{"compound": "Cr2AgS4", "space_group": "I41/amd", "system": "neutral Ag interstitial, 28-atom cell", "method": "GGA-PBEsol", "density of states N(E) averaged over approximately E_F ± 0.4 eV [states/eV per atom]": 0.401, "spin polarization around the Fermi energy [%]": 81.57, "net spin magnetization integrated over the cell [μ_B]": 21.01, "largest local spin magnetic moment μ_spin [μ_B]": 2.627}
{"compound": "Pd9Cu2Bi", "space_group": "P4/mmm", "system": "Au substituting for Pd (site 2 of 4), 1 in 18", "method": "HSE12", "density of states N(E) averaged over approximately E_F ± 0.4 eV [states/eV per atom]": 0.404}
{"compound": "hexagonal Ni₅Ir", "space_group": "No. 189", "system": "neutral nickel on the iridium site, 36-atom supercell", "method": "GGA-PBEsol", "density of states N(E) averaged over approximately E_F ± 0.4 eV [states/eV per atom]": 1.557, "spin polarization around the Fermi energy [%]": -47.44, "largest local spin magnetic moment μ_spin [μ_B]": 0.748}
{"compound": "trigonal PtSnS₂Te₂", "space_group": "No. 156", "method": "r²SCAN+D3(BJ)", "density of states N(E) averaged over approximately E_F ± 0.4 eV [states/eV per atom]": 0.244}
{"compound": "orthorhombic Al₆Ni₅Pt", "space_group": "No. 47", "system": "neutral oxygen interstitial, 24-atom supercell", "method": "SOGGA11", "density of states N(E) averaged over approximately E_F ± 0.4 eV [states/eV per atom]": 0.383}
{"compound": "tetragonal ZnIr₃W₂", "space_group": "No. 123", "system": "cadmium on the zinc site, 1-in-4 replacement", "method": "MS-PBEl", "density of states N(E) averaged over approximately E_F ± 0.4 eV [states/eV per atom]": 0.487}
{"compound": "orthorhombic In₃Zr₂Sc", "space_group": "No. 65", "system": "lutetium on the scandium site, 1-in-6 replacement", "method": "GGA-PBEsol", "density of states N(E) averaged over approximately E_F ± 0.4 eV [states/eV per atom]": 0.804}
{"compound": "hexagonal AlSc₂N", "space_group": "No. 194", "system": "carbon on the nitrogen site, 25% C doping", "method": "GGA-PBEsol", "density of states N(E) averaged over approximately E_F ± 0.4 eV [states/eV per atom]": 0.604}
{"compound": "CuAl2O4", "space_group": "Fd-3m", "system": "Re substituting for Al, 1 in 8", "method": "AM05", "density of states N(E) averaged over approximately E_F ± 0.4 eV [states/eV per atom]": 0.571, "net spin magnetization integrated over the cell [μ_B]": 0.008, "largest local spin magnetic moment μ_spin [μ_B]": 0.003}
{"compound": "orthorhombic IrMo", "space_group": "No. 51", "method": "vdW-DF2", "density of states N(E) averaged over approximately E_F ± 0.4 eV [states/eV per atom]": 0.701}
{"compound": "cubic CoIrSc₂", "space_group": "No. 225", "method": "vdW-DF-C09", "density of states N(E) averaged over approximately E_F ± 0.4 eV [states/eV per atom]": 0.429, "spin polarization around the Fermi energy [%]": 11.22, "largest local spin magnetic moment μ_spin [μ_B]": 0.436}
{"compound": "PtPd12In3", "space_group": "P4/mmm", "system": "neutral Pd vacancy (site 5 of 5), 32-atom cell", "method": "GGA-PBEsol", "density of states N(E) averaged over approximately E_F ± 0.4 eV [states/eV per atom]": 0.922}